Relaxed structures from a DFT study of interstitial O near the interface of SiO2 on the polar faces of GaN

They can include metastable forms and reference structures, such as a clean host or a free molecule. Learned potentials proposed many of the starting structures, and made any amorphous part.

A periodic cell (Ga79H6N75O74Si33, net moment 2 μB), relaxed in r2SCAN:
267
Lattice="11.4786 0 0 -0.4415 11.4701 0 0.483 -0.349 25.1699" pbc="T T T"
N 2.32 8.88 0.434
N 8.48 7.237 0.516
N 4.62 11.147 0.597
N 9.403 4.216 0.701
N 6.271 4.916 0.741
N 3.244 5.768 0.72
N 0.136 6.511 0.721
N 5.433 8.047 0.687
N 10.735 9.599 0.827
N 7.748 10.386 0.836
N 1.914 0.495 0.851
N 10.34 1.221 0.906
N 7.223 1.96 0.89
N 1.035 3.506 0.851
N 4.136 2.761 0.963
Ga 4.095 9.384 1.212
Ga 3.748 0.92 1.342
Ga 8.037 5.466 1.269
Ga 1.9 7.095 1.262
Ga 10.277 7.771 1.255
Ga 7.221 8.584 1.327
Ga 1.053 10.124 1.322
Ga 6.785 0.148 1.376
Ga 9.002 2.465 1.435
Ga 2.788 4.033 1.442
Ga 11.144 4.772 1.366
Ga 5.021 6.237 1.371
Ga 0.589 1.741 1.498
Ga 5.908 3.223 1.522
Ga 9.479 10.923 1.492
N 1.927 7.087 3.243
N 10.28 7.817 3.245
N 4.122 9.357 3.215
N 6.785 0.163 3.339
N 3.713 0.933 3.324
N 11.176 4.764 3.324
N 8.091 5.535 3.259
N 5.017 6.295 3.313
N 7.22 8.576 3.278
N 1.053 10.11 3.284
N 0.614 1.723 3.419
N 8.983 2.479 3.387
N 5.905 3.232 3.435
N 2.798 4.021 3.376
N 9.448 10.887 3.416
Ga 3.246 5.819 3.95
Ga 0.151 6.565 3.901
Ga 8.538 7.301 3.939
Ga 5.445 8.089 3.92
Ga 2.381 8.851 3.927
Ga 10.771 9.581 3.946
Ga 1.947 0.422 3.954
Ga 10.32 1.213 4.019
Ga 7.226 1.94 4.01
Ga 4.121 2.721 3.996
Ga 1.029 3.518 4.003
Ga 9.406 4.28 3.97
Ga 6.348 5.039 3.982
Ga 7.665 10.356 3.967
Ga 4.578 11.119 3.952
N 1.939 0.434 5.908
N 7.222 1.959 5.949
N 4.129 2.74 5.945
N 1.034 3.513 5.939
N 9.412 4.287 5.924
N 6.345 5.047 5.931
N 3.264 5.821 5.898
N 0.167 6.571 5.871
N 8.545 7.318 5.903
N 5.466 8.091 5.892
N 2.392 8.861 5.89
N 10.782 9.604 5.901
N 7.671 10.366 5.921
N 4.588 11.132 5.918
N 10.326 1.212 5.965
Ga 3.7 0.941 6.541
Ga 2.804 4.044 6.535
Ga 11.185 4.796 6.54
Ga 1.932 7.081 6.531
Ga 10.312 7.83 6.539
Ga 1.065 10.126 6.543
Ga 9.446 10.873 6.536
Ga 6.797 0.173 6.57
Ga 0.632 1.715 6.561
Ga 8.985 2.494 6.553
Ga 5.91 3.261 6.561
Ga 8.095 5.552 6.602
Ga 5.025 6.316 6.575
Ga 7.227 8.59 6.57
Ga 4.153 9.352 6.567
N 6.815 0.186 8.525
N 3.706 0.957 8.491
N 0.655 1.716 8.529
N 8.98 2.492 8.488
N 5.915 3.275 8.511
N 2.794 4.068 8.467
N 11.186 4.796 8.485
N 5.037 6.314 8.542
N 1.943 7.089 8.474
N 10.309 7.851 8.489
N 7.239 8.601 8.533
N 4.174 9.356 8.539
N 1.083 10.146 8.506
N 9.461 10.88 8.483
N 8.089 5.55 8.566
Ga 10.317 1.215 9.051
Ga 4.115 2.783 9.053
Ga 1.048 3.544 9.111
Ga 0.176 6.588 9.107
Ga 2.382 8.849 9.146
Ga 10.8 9.621 9.133
Ga 4.598 11.174 9.118
Ga 1.981 0.433 9.183
Ga 7.221 1.987 9.158
Ga 9.431 4.261 9.155
Ga 3.259 5.826 9.185
Ga 8.559 7.334 9.205
Ga 5.503 8.069 9.211
Ga 7.711 10.381 9.178
Ga 6.324 5.034 9.258
N 4.067 2.823 10.932
N 10.331 1.239 10.968
N 0.172 6.612 11.017
N 7.195 1.99 11.115
N 1.013 3.537 11.08
N 9.429 4.22 11.084
N 3.262 5.828 11.112
N 2.415 8.883 11.097
N 10.866 9.652 11.074
N 7.773 10.405 11.125
N 4.589 11.203 11.085
N 8.554 7.335 11.162
N 5.511 8.087 11.227
N 2.012 0.471 11.285
N 6.297 5.013 11.285
Ga 0.595 1.731 11.463
Ga 4.18 9.4 11.486
Ga 6.841 0.192 11.738
Ga 3.831 1.11 11.738
Ga 5.79 3.172 11.73
Ga 11.177 4.843 11.678
Ga 10.351 7.848 11.711
Ga 9.561 10.926 11.701
Ga 8.985 2.449 11.751
Ga 2.788 4.058 11.775
Ga 8.123 5.515 11.78
Ga 1.922 7.075 11.873
Ga 7.297 8.646 11.897
Ga 1.114 10.104 11.887
Ga 4.954 6.312 11.977
O 4.895 2.031 13.183
O 10.735 -0.07 13.332
H 2.742 3.909 13.287
O 11.182 5.294 13.43
O 6.103 11.255 13.448
O 8.949 1.85 13.466
O 8.485 5.339 13.523
O 10.204 8.331 13.479
O 1.311 9.616 13.646
O 7.249 8.892 13.696
O 4.784 6.271 13.802
H 11.021 8.704 13.864
Si 9.727 0.732 14.347
Si 9.864 5.302 14.348
Si 6.921 10.288 14.446
Si 4.927 2.371 14.798
O 3.105 7.981 14.842
O 6.093 3.52 14.883
Si 2.292 9.381 14.907
O 3.399 10.579 14.902
O 8.269 11.078 14.938
Si 3.884 6.577 15.112
O 9.886 3.965 15.246
O 3.462 2.874 15.264
O 2.736 5.416 15.309
O 9.863 6.557 15.403
O 10.587 1.449 15.523
O 5.314 1.111 15.722
O 5.906 10.116 15.713
O 0.898 3.386 15.752
Si 2.419 3.94 15.912
O 7.462 5.668 16.016
Si 4.573 11.002 15.958
Si 10.835 2.964 16.063
Si 6.81 4.172 16.194
O 1.467 9.42 16.28
Si 8.638 6.743 16.438
O 4.743 6.69 16.528
O 8.255 8.325 16.591
O 7.834 3.094 16.814
O 10.463 9.803 16.861
O 5.608 4.353 17.271
O 2.644 4.003 17.489
Si 0.454 9.516 17.511
Si 8.981 9.5 17.46
O 4.036 10.743 17.459
O 10.32 3.043 17.62
O 8.022 10.788 17.686
Si 5.253 5.834 17.84
O 9.136 6.309 17.917
Si 8.764 3.005 18.147
O 0.489 8.115 18.34
O 0.9 10.739 18.497
O 6.596 6.307 18.674
O 8.465 1.633 18.927
Si 2.72 4.77 18.889
O 4.051 5.705 18.912
Si 7.91 0.122 18.999
O 9.327 9.034 18.983
Si 4.314 11.204 18.988
O 6.319 0.088 19.092
O 1.428 5.714 19.117
Si 8.12 5.83 19.086
O 8.325 4.216 19.151
O 3.94 1.108 19.269
Si 0.965 7.19 19.585
Si 1.121 -0.24 20.039
O 2.804 3.571 19.95
O 3.893 9.982 19.986
O 1.618 1.274 20.335
Si 3.074 2.024 20.296
O 2.252 7.89 20.27
Si 9.377 9.97 20.316
O 8.034 10.859 20.339
O 10.591 11.039 20.371
O 8.573 6.502 20.483
O 11.218 6.98 20.645
Si 2.78 9.269 20.933
O 1.518 10.277 21.035
Si 9.764 7.254 21.29
O 9.515 8.848 21.452
O 3.941 2.163 21.653
O 5.361 0.038 22.318
O 3.226 8.902 22.457
Si 4.847 1.48 22.786
O 9.671 6.712 22.84
O 5.749 8.975 23.399
O 6.068 2.249 23.537
O 4.931 4.474 23.512
O 11.095 4.587 23.542
O 1.103 7.677 23.532
O 9.798 2.237 23.624
O 8.381 4.412 23.631
O 2.345 5.076 23.562
O 1.151 1.216 23.732
O 6.997 6.579 23.661
O 7.816 -0.231 23.793
O 4.306 6.924 23.802
Si 2.289 8.717 23.785
O 8.356 8.653 23.817
Ga 5.629 10.717 23.765
O 9.944 10.669 23.814
Ga 0.771 5.917 23.927
Si 8.55 7.067 23.947
O 1.672 10.228 23.869
O 3.732 1.051 23.955
Si 9.813 3.778 24.046
Ga 6.622 4.012 23.956
Ga 10.886 0.91 24.1
Si 3.797 5.402 24.092
Si 5.759 7.579 24.086
Si 8.477 10.188 24.233
Si 2.34 0.304 24.261
H 7.683 1.58 25.033
H 1.528 3.108 24.997
H 11.164 9.367 24.979
H 4.692 2.44 25.117

A periodic cell (Ga79H6N75O74Si33, charge -2), relaxed in r2SCAN:
267
Lattice="11.4786 0 0 -0.4415 11.4701 0 0.483 -0.349 25.1699" pbc="T T T"
N 2.296 8.864 0.424
N 8.453 7.222 0.515
N 4.588 11.128 0.59
N 9.372 4.199 0.685
N 6.243 4.899 0.729
N 3.216 5.751 0.705
N 0.107 6.497 0.7
N 5.407 8.029 0.677
N 1.882 0.478 0.836
N 1.005 3.487 0.833
N 10.704 9.58 0.813
N 7.715 10.372 0.83
N 10.309 1.205 0.89
N 7.189 1.942 0.879
N 4.103 2.741 0.95
Ga 4.066 9.363 1.215
Ga 3.714 0.901 1.343
Ga 8.007 5.449 1.267
Ga 1.87 7.077 1.258
Ga 10.248 7.753 1.255
Ga 7.191 8.568 1.328
Ga 1.022 10.106 1.315
Ga 6.751 0.131 1.378
Ga 8.969 2.447 1.426
Ga 2.757 4.015 1.432
Ga 11.114 4.756 1.352
Ga 4.991 6.22 1.366
Ga 0.558 1.723 1.491
Ga 5.873 3.204 1.515
Ga 9.449 10.906 1.485
N 8.051 5.516 3.245
N 1.89 7.065 3.232
N 10.244 7.795 3.232
N 4.083 9.336 3.207
N 6.743 0.141 3.329
N 3.675 0.91 3.314
N 11.139 4.742 3.301
N 4.979 6.275 3.299
N 7.181 8.557 3.271
N 1.016 10.088 3.267
N 0.577 1.697 3.403
N 8.943 2.457 3.369
N 5.862 3.212 3.421
N 2.761 3.998 3.357
N 9.41 10.864 3.4
Ga 0.113 6.542 3.902
Ga 8.5 7.282 3.938
Ga 5.404 8.067 3.925
Ga 2.34 8.831 3.932
Ga 10.735 9.56 3.947
Ga 1.908 0.396 3.958
Ga 10.28 1.19 4.016
Ga 7.183 1.921 4.007
Ga 4.08 2.698 4
Ga 0.992 3.495 3.993
Ga 9.369 4.259 3.958
Ga 6.307 5.017 3.98
Ga 3.209 5.793 3.95
Ga 7.627 10.337 3.969
Ga 4.537 11.098 3.959
N 1.895 0.399 5.897
N 10.278 1.184 5.946
N 7.168 1.936 5.933
N 4.079 2.711 5.938
N 0.993 3.482 5.912
N 9.367 4.266 5.894
N 6.297 5.024 5.914
N 3.223 5.787 5.886
N 0.121 6.542 5.856
N 8.5 7.3 5.887
N 5.416 8.067 5.884
N 2.343 8.84 5.883
N 10.741 9.578 5.886
N 7.626 10.347 5.909
N 4.54 11.106 5.912
Ga 8.935 2.475 6.538
Ga 11.143 4.756 6.535
Ga 1.891 7.051 6.524
Ga 10.27 7.808 6.547
Ga 9.406 10.841 6.545
Ga 6.749 0.15 6.576
Ga 3.648 0.912 6.56
Ga 0.589 1.686 6.554
Ga 5.858 3.241 6.567
Ga 2.75 4.013 6.552
Ga 8.049 5.529 6.593
Ga 4.98 6.29 6.589
Ga 7.178 8.57 6.57
Ga 4.104 9.327 6.58
Ga 1.012 10.1 6.573
N 8.918 2.478 8.449
N 1.906 7.052 8.443
N 6.756 0.162 8.52
N 3.645 0.922 8.499
N 0.604 1.671 8.486
N 5.853 3.26 8.502
N 2.731 4.027 8.472
N 11.143 4.734 8.455
N 8.033 5.53 8.53
N 4.989 6.288 8.543
N 10.264 7.818 8.478
N 7.179 8.589 8.513
N 4.116 9.332 8.539
N 1.018 10.112 8.527
N 9.421 10.838 8.475
Ga 10.265 1.2 9.016
Ga 7.168 1.973 9.145
Ga 4.059 2.752 9.068
Ga 9.378 4.249 9.144
Ga 0.133 6.528 9.081
Ga 4.541 11.147 9.142
Ga 1.905 0.413 9.232
Ga 0.983 3.466 9.159
Ga 3.205 5.787 9.194
Ga 8.502 7.311 9.193
Ga 5.453 8.047 9.224
Ga 2.319 8.805 9.151
Ga 10.742 9.573 9.202
Ga 7.669 10.363 9.178
Ga 6.287 5.014 9.281
N 10.229 1.233 10.884
N 4.017 2.784 10.942
N 0.155 6.522 10.94
N 9.365 4.239 11.046
N 7.129 1.983 11.079
N 0.951 3.401 11.1
N 3.21 5.779 11.105
N 8.467 7.328 11.101
N 2.346 8.805 11.082
N 7.732 10.404 11.118
N 4.533 11.165 11.117
N 5.458 8.075 11.228
N 10.789 9.579 11.173
N 1.94 0.424 11.271
N 6.259 4.995 11.295
Ga 4.094 9.353 11.496
Ga 6.803 0.194 11.719
Ga 3.753 1.079 11.739
Ga 0.443 1.605 11.69
Ga 8.929 2.48 11.682
Ga 5.739 3.158 11.743
Ga 11.154 4.777 11.678
Ga 9.539 10.96 11.672
Ga 2.701 4.003 11.778
Ga 8.102 5.531 11.847
Ga 1.83 6.991 11.827
Ga 10.302 7.723 11.751
Ga 7.269 8.632 11.883
Ga 1.075 10.051 11.904
Ga 4.902 6.279 11.967
O 10.972 0.372 13.173
O 4.893 2.082 13.211
H 2.726 3.907 13.296
H 1.781 6.982 13.34
O 8.9 1.972 13.416
O 11.268 4.907 13.438
O 10.356 7.268 13.43
O 6.638 -0.081 13.467
O 8.509 5.452 13.567
O 1.541 9.81 13.634
O 7.296 8.977 13.669
O 4.786 6.346 13.795
Si 10.031 5.743 14.206
Si 9.828 0.961 14.256
Si 7.066 10.402 14.396
O 8.515 11.122 14.723
Si 4.964 2.468 14.818
O 6.125 3.626 14.887
O 3.212 8.098 14.944
Si 2.409 9.501 14.936
O 3.563 10.658 14.967
Si 3.937 6.661 15.136
O 3.498 2.965 15.294
O 9.881 4.308 15.291
O 2.791 5.514 15.363
O 10.566 1.698 15.476
O 10.006 6.665 15.63
O 6.125 10.299 15.732
O 5.389 1.236 15.771
O 0.92 3.522 15.768
Si 2.437 4.031 15.92
Si 10.799 3.249 15.996
Si 4.743 11.11 15.981
O 7.509 5.758 16.12
Si 6.877 4.254 16.196
O 1.541 9.571 16.291
O 4.824 6.759 16.539
Si 8.732 6.788 16.535
O 8.278 8.374 16.694
O 7.851 3.132 16.83
O 10.507 9.874 16.889
O 5.661 4.411 17.287
O 2.67 4.058 17.507
Si 0.505 9.574 17.498
Si 9.037 9.55 17.501
O 4.226 10.797 17.488
O 10.347 3.193 17.606
O 8.092 10.856 17.727
Si 5.304 5.89 17.846
Si 8.813 3.093 18.139
O 9.159 6.401 18.058
O 0.548 8.154 18.307
O 0.938 10.767 18.54
O 6.596 6.36 18.757
O 8.564 1.709 18.941
Si 2.764 4.833 18.891
O 4.075 5.786 18.901
Si 4.863 -0.221 19.023
Si 8.002 0.208 19.034
O 9.417 9.116 19.033
O 6.41 0.182 19.195
O 8.317 4.26 19.183
O 1.469 5.766 19.175
Si 8.115 5.875 19.154
O 3.993 1.125 19.297
Si 0.981 7.25 19.578
O 2.898 3.635 19.959
O 3.988 10.001 19.996
Si 1.187 -0.168 20.059
O 1.644 1.37 20.3
Si 3.119 2.079 20.282
O 2.238 7.99 20.285
Si 9.45 10.031 20.367
O 8.129 10.95 20.381
O 10.684 11.073 20.477
O 8.555 6.528 20.578
O 11.219 7.044 20.633
Si 2.842 9.338 20.941
O 1.656 10.429 21.07
Si 9.776 7.296 21.312
O 9.534 8.89 21.497
O 3.952 2.186 21.667
O 5.348 0.03 22.321
O 3.245 8.927 22.473
Si 4.834 1.47 22.79
O 9.707 6.741 22.872
O 5.743 8.958 23.391
O 4.912 4.46 23.503
O 11.078 4.563 23.531
O 2.324 5.062 23.547
O 1.112 7.656 23.502
O 6.051 2.234 23.555
O 9.772 2.223 23.607
O 8.362 4.403 23.611
O 1.123 1.197 23.715
O 6.989 6.565 23.654
O 7.786 -0.243 23.789
O 4.293 6.907 23.786
O 8.325 8.641 23.819
Si 2.28 8.708 23.775
Ga 5.599 10.697 23.769
O 9.912 10.657 23.809
O 3.703 1.029 23.941
Ga 0.747 5.905 23.91
Si 8.542 7.058 23.947
O 1.631 10.206 23.866
Si 9.79 3.764 24.033
Ga 6.603 4.004 23.953
Ga 10.858 0.896 24.089
Si 3.775 5.387 24.08
Si 5.747 7.561 24.078
Si 2.311 0.284 24.248
Si 8.445 10.176 24.23
H 7.642 1.559 25.023
H 1.498 3.087 24.979
H 11.134 9.348 24.966
H 4.663 2.418 25.105

A periodic cell (Ga79H6N75O74Si33), relaxed in r2SCAN:
267
Lattice="11.4786 0 0 -0.4415 11.4701 0 0.483 -0.349 25.1699" pbc="T T T"
N 8.466 7.214 0.509
N 2.295 8.883 0.451
N 4.6 11.121 0.596
N 9.382 4.199 0.695
N 6.25 4.897 0.739
N 3.223 5.757 0.706
N 0.12 6.503 0.713
N 5.414 8.028 0.68
N 1.008 3.492 0.845
N 10.707 9.582 0.833
N 7.727 10.368 0.841
N 1.891 0.484 0.853
N 10.316 1.206 0.901
N 7.197 1.942 0.892
N 4.106 2.74 0.952
Ga 4.075 9.363 1.22
Ga 3.724 0.899 1.34
Ga 8.014 5.447 1.265
Ga 1.88 7.083 1.265
Ga 10.253 7.754 1.256
Ga 7.203 8.563 1.32
Ga 1.02 10.119 1.336
Ga 6.763 0.128 1.377
Ga 8.976 2.448 1.431
Ga 2.762 4.017 1.427
Ga 11.12 4.76 1.358
Ga 4.998 6.219 1.366
Ga 0.562 1.728 1.499
Ga 5.877 3.201 1.517
Ga 9.454 10.91 1.496
N 1.893 7.064 3.245
N 10.246 7.793 3.242
N 4.087 9.333 3.216
N 6.748 0.137 3.337
N 3.676 0.908 3.323
N 11.14 4.742 3.314
N 8.053 5.512 3.253
N 4.982 6.272 3.306
N 7.186 8.552 3.273
N 1.015 10.09 3.288
N 0.578 1.698 3.418
N 8.946 2.455 3.383
N 5.862 3.208 3.43
N 2.762 3.996 3.36
N 9.412 10.864 3.417
Ga 3.212 5.787 3.942
Ga 0.114 6.54 3.9
Ga 8.501 7.276 3.933
Ga 5.409 8.065 3.917
Ga 2.344 8.833 3.928
Ga 10.734 9.557 3.946
Ga 1.909 0.399 3.962
Ga 10.282 1.189 4.021
Ga 7.184 1.917 4.003
Ga 4.078 2.697 3.995
Ga 0.995 3.495 3.992
Ga 9.369 4.257 3.959
Ga 6.309 5.013 3.975
Ga 7.629 10.332 3.966
Ga 4.54 11.098 3.952
N 1.887 0.398 5.914
N 7.164 1.931 5.94
N 4.069 2.71 5.946
N 0.99 3.479 5.923
N 9.362 4.26 5.91
N 6.294 5.017 5.922
N 3.221 5.776 5.888
N 0.118 6.536 5.871
N 8.496 7.289 5.896
N 5.418 8.062 5.888
N 2.342 8.841 5.887
N 10.738 9.57 5.896
N 7.625 10.337 5.921
N 4.538 11.105 5.915
N 10.277 1.179 5.966
Ga 3.645 0.909 6.549
Ga 8.929 2.467 6.533
Ga 11.139 4.746 6.527
Ga 1.898 7.049 6.496
Ga 10.262 7.803 6.53
Ga 9.405 10.834 6.538
Ga 6.746 0.144 6.562
Ga 0.586 1.689 6.559
Ga 5.848 3.232 6.553
Ga 2.742 4.009 6.555
Ga 8.042 5.522 6.589
Ga 4.974 6.285 6.568
Ga 7.179 8.56 6.563
Ga 4.106 9.325 6.561
Ga 1.007 10.096 6.565
N 1.917 7.05 8.422
N 6.752 0.152 8.52
N 3.634 0.915 8.498
N 0.594 1.683 8.514
N 8.907 2.465 8.461
N 5.831 3.244 8.503
N 2.708 4.021 8.497
N 11.129 4.726 8.471
N 4.975 6.284 8.533
N 10.252 7.806 8.483
N 7.186 8.567 8.528
N 4.12 9.328 8.53
N 1.005 10.104 8.54
N 9.424 10.822 8.486
N 8.016 5.518 8.554
Ga 10.256 1.185 9.007
Ga 0.149 6.531 8.997
Ga 7.15 1.962 9.129
Ga 4.039 2.739 9.066
Ga 9.36 4.232 9.124
Ga 2.328 8.803 9.116
Ga 4.532 11.142 9.117
Ga 1.897 0.412 9.213
Ga 0.965 3.471 9.184
Ga 6.246 4.998 9.247
Ga 3.202 5.783 9.181
Ga 8.5 7.293 9.19
Ga 5.447 8.04 9.199
Ga 10.735 9.553 9.192
Ga 7.663 10.353 9.156
N 10.217 1.197 10.883
N 0.211 6.532 10.863
N 3.974 2.769 10.951
N 7.106 1.972 11.08
N 9.339 4.22 11.061
N 3.209 5.778 11.107
N 2.364 8.802 11.053
N 7.728 10.38 11.102
N 4.518 11.163 11.099
N 0.886 3.442 11.21
N 8.496 7.277 11.166
N 5.469 8.068 11.216
N 10.776 9.498 11.234
N 1.915 0.425 11.259
N 6.186 4.976 11.273
Ga 4.108 9.355 11.476
Ga 11.089 4.853 11.602
Ga 6.784 0.17 11.684
Ga 3.732 1.055 11.741
Ga 0.418 1.584 11.701
Ga 8.907 2.43 11.654
Ga 5.7 3.13 11.738
Ga 10.334 7.605 11.662
Ga 9.526 10.92 11.665
Ga 2.704 4.009 11.795
Ga 7.998 5.46 11.764
Ga 1.878 7.019 11.781
Ga 7.258 8.628 11.863
Ga 1.09 10.049 11.858
Ga 4.883 6.303 11.98
O 10.611 6.048 13.054
O 10.972 0.355 13.17
O 4.845 2.033 13.221
H 2.734 3.937 13.319
H 1.672 6.988 13.292
O 6.636 -0.158 13.424
O 8.941 2.016 13.418
O 8.158 5.306 13.553
O 1.568 9.793 13.569
O 7.415 8.939 13.653
O 4.691 6.575 13.793
Si 9.824 0.945 14.232
Si 9.579 5.59 14.238
Si 7.082 10.36 14.364
O 8.501 11.129 14.693
Si 4.931 2.408 14.829
O 6.019 3.638 14.861
Si 2.374 9.583 14.928
O 3.64 10.607 14.909
O 10.108 4.267 14.975
O 2.963 8.092 15.137
Si 3.841 6.728 15.167
O 2.804 5.467 15.283
O 9.584 6.85 15.255
O 3.489 2.898 15.378
O 10.557 1.685 15.464
O 0.952 3.492 15.642
O 6.149 10.234 15.69
O 5.422 1.188 15.768
Si 10.866 3.21 15.928
Si 2.455 4.025 15.92
O 7.328 5.855 16.015
Si 4.782 11.053 15.976
Si 6.748 4.322 16.146
O 1.437 10.022 16.158
Si 8.484 6.958 16.422
O 4.734 6.783 16.565
O 8.153 8.535 16.643
O 7.881 3.302 16.676
O 10.318 10.139 16.687
O 5.598 4.435 17.289
Si 0.327 9.868 17.284
Si 8.929 9.729 17.432
O 10.323 3.338 17.469
O 2.502 4.179 17.503
O 4.297 10.7 17.483
O 0.18 8.272 17.739
O 7.946 10.984 17.672
O 9.078 6.466 17.842
Si 5.238 5.918 17.864
Si 8.785 3.195 18.027
O 0.728 10.874 18.49
O 1.37 8.08 18.562
O 6.572 6.419 18.694
O 8.512 1.82 18.815
O 4.044 5.752 18.938
O 9.399 9.289 18.928
Si 7.948 0.322 19.015
Si 2.768 4.747 18.966
Si 8.114 5.959 19.042
Si 4.439 11.136 19.039
O 8.321 4.351 19.071
O 6.369 0.248 19.235
O 3.909 0.928 19.302
O 1.491 5.557 19.543
O 3.014 3.452 19.851
Si 1.212 7.102 19.891
O 4.077 9.863 20.015
Si 1.171 -0.239 20.076
Si 3.15 1.936 20.315
Si 9.419 10.103 20.337
O 8.149 11.093 20.332
O 1.669 1.262 20.433
O 8.631 6.582 20.431
O 10.694 11.054 20.586
O 11.266 7.164 20.665
O 2.492 7.717 20.663
O 1.657 10.201 20.898
Si 2.95 9.239 21.018
Si 9.776 7.345 21.281
O 9.417 8.913 21.415
O 4.014 2.134 21.659
O 5.416 0.019 22.317
O 3.309 9.084 22.607
Si 4.876 1.438 22.81
O 9.676 6.746 22.809
O 5.811 8.943 23.376
O 4.928 4.468 23.501
O 11.075 4.603 23.541
O 2.338 5.052 23.546
O 1.156 7.658 23.498
O 6.06 2.23 23.591
O 9.794 2.237 23.607
O 8.373 4.413 23.622
O 1.141 1.234 23.746
O 7 6.56 23.656
O 7.805 -0.245 23.807
O 4.298 6.916 23.783
O 8.374 8.639 23.83
Si 2.275 8.748 23.827
Ga 5.623 10.67 23.775
O 9.933 10.663 23.818
O 3.726 0.972 23.935
Ga 0.778 5.911 23.927
Si 8.552 7.053 23.936
O 1.546 10.216 23.893
Si 9.803 3.775 24.039
Ga 6.614 4.006 23.962
Ga 10.872 0.905 24.092
Si 3.788 5.393 24.076
Si 5.758 7.555 24.078
Si 8.468 10.176 24.239
Si 2.307 0.287 24.264
H 7.648 1.559 25.035
H 1.496 3.082 24.991
H 11.141 9.363 24.987
H 4.676 2.419 25.107
